Calculated properties

According to ωB97X-D3(BJ), gaseous HfF2Cl⁺ (singlet, cation of: chlorodifluorohafnium) has a Hf–F interatomic distance (central atom to ligand) of 1.847 Å, a r(Hf-Cl) of 2.256 Å, an angle between the Hf–Cl and Hf–F bonds of 111 ° and an angle F-Hf-F of 110 °. According to ωB97X-D3(BJ), the reactant complex of the gas-phase abstraction HfF4 + SiH3 → HfF3 + SiH3F (doublet) has a Hf-F internuclear distance for the bond broken in going from reactants to products of 1.92 Å, a Mayer bond index of the Hf-F bond that the reaction cleaves of 0.95, a Si–F separation for the bond created by the reaction of 3.27 Å and a Mayer bond order of the new Si–F bond made by the reaction of 0.00. According to PBE0-D3(BJ), gaseous HfF2 has a Hf-F bond distance, center to ligand of 1.872 Å, an intrinsic atomic orbital charge on the central Hf of 0.95 e and a q_Bader(Hf), central atom of 1.47 e. According to ωB97X-D3(BJ), the gas-phase reaction HfCpCl3 + SiF(OSiH3)3 → HfCl3F + Si(OSiH3)3(cyclo[CHCHCHCHCH]) (second reactant: a molecular model of a fluoride; surface modeled: silica) has a r_Hf–F (new bond in product 1) of 1.89 Å, a MBO(Hf–F) for the new bond in the first product of 1.05, a q_Hf (Hirshfeld, product 1) of 0.76 e, a d(Si–C) of the new bond in the second product of 1.87 Å, a BO_Mayer(Si–C) of the new bond in product 2 of 0.98 and a Hirshfeld charge of the reaction-site Si atom in the second product of 0.56 e. At the ωB97X-D3(BJ) level, gaseous HfF3Cl⁻ (doublet, anion of: chlorotrifluorohafnium) shows a Hf–F interatomic distance (central atom to ligand) of 1.966 Å, a r(Hf-Cl) of 2.470 Å, a smallest Cl–Hf–F valence angle of 93 °, a widest angle at hafnium between Hf–Cl and Hf–F bonds of 154 °, a minimum bond angle θ(F–Hf–F) of 94 ° and a largest F–Hf–F bond angle of 146 °. At the PBE0-D3(BJ) level, gaseous HfF2Cl2 shows a Hf-F bond distance, center to ligand of 1.876 Å, a Hf-Cl bond distance, center to ligand of 2.317 Å, an intrinsic atomic orbital charge on the central Hf of 1.63 e and a q_Bader(Hf), central atom of 2.63 e. At the ωB97X-D3(BJ) level, gaseous HfF2(NH2) (name: amidodifluorohafnium) shows a Hf–F interatomic distance (central atom to ligand) of 1.920 Å, a r(Hf-N) of 2.023 Å, an angle F-Hf-F of 125 °, a smallest F–Hf–N valence angle of 117 ° and a widest angle at hafnium between Hf–F and Hf–N bonds of 118 °. According to PBE0-D3(BJ), gaseous HfF(NMe2)3 has a Hf-F bond distance, center to ligand of 1.934 Å, a Hf-N bond distance, center to ligand of 2.020 Å, an intrinsic atomic orbital charge on the central Hf of 1.49 e and a q_Bader(Hf), central atom of 2.51 e. According to ωB97X-D3(BJ), the gas-phase reaction HfF4 + HI → HfF3I + HF has a bond length r(Hf–F) (reactant 1, reacting bond) of 1.90 Å, a Hf–F Mayer bond order in the first reactant (reacting bond) of 0.98, a q_Hirshfeld(Hf) in the first reactant of 1.07 e, a d(H–I) of the reacting bond in the second reactant of 1.61 Å and a Mayer bond order in reactant 2 of the H–I bond involved in the reaction of 0.99. At the ωB97X-D3(BJ) level, the transition state of the gas-phase insertion HfF4 + SiH2 → Hf(SiH2F)F3 (singlet path, step 2 of 2) shows a Hf-F internuclear distance for the bond broken in going from reactants to products of 2.71 Å, a Mayer bond index of the Hf-F bond that the reaction cleaves of 0.10, a Hf–Si separation for the bond created by the reaction of 2.66 Å, a Mayer bond order of the new Hf–Si bond made by the reaction of 0.91, a Si–F separation for the bond created by the reaction of 1.67 Å and a Mayer bond order of the new Si–F bond made by the reaction of 0.90. According to ωB97X-D3(BJ), the gas-phase formation of Hf(SiH3)F3 and HF from HfF4 and SiH4 by silylation has a bond length r(Hf–F) (reactant 1, reacting bond) of 1.90 Å, a Hf–F Mayer bond order in the first reactant (reacting bond) of 0.98, a q_Hirshfeld(Hf) in the first reactant of 1.07 e, a d(H–Si) of the reacting bond in the second reactant of 1.48 Å and a Mayer bond order in reactant 2 of the H–Si bond involved in the reaction of 0.96. According to ωB97X-D3(BJ), the pre-reactive complex for gas-phase ligand exchange between HfF4 and AlH(CH3)2 to form HfHF3 and Al(CH3)2F (calculated as a singlet) has a Hf-F internuclear distance for the bond broken in going from reactants to products of 2.12 Å, a Mayer bond index of the Hf-F bond that the reaction cleaves of 0.44, an Al-H internuclear distance for the bond broken in going from reactants to products of 1.58 Å, a Mayer bond index of the Al-H bond that the reaction cleaves of 0.96, a Hf–H separation for the bond created by the reaction of 4.04 Å and a Mayer bond order of the new Hf–H bond made by the reaction of 0.00. According to ωB97X-D3(BJ), gaseous HfF2Cl⁻ (singlet, anion of: chlorodifluorohafnium) has a Hf–F interatomic distance (central atom to ligand) of 1.935 Å, a r(Hf-Cl) of 2.413 Å, an angle between the Hf–Cl and Hf–F bonds of 123 ° and an angle F-Hf-F of 114 °. At the ωB97X-D3(BJ) level, the complex of HfHF3 with SiHCl2F formed when HfF4 and SiH2Cl2 exchange ligands in the gas phase (calculated as a singlet) shows a Hf-F internuclear distance for the bond broken in going from reactants to products of 2.42 Å, a Mayer bond index of the Hf-F bond that the reaction cleaves of 0.15, a Si-H internuclear distance for the bond broken in going from reactants to products of 2.84 Å, a Mayer bond index of the Si-H bond that the reaction cleaves of 0.03, a Hf–H separation for the bond created by the reaction of 1.86 Å and a Mayer bond order of the new Hf–H bond made by the reaction of 0.94.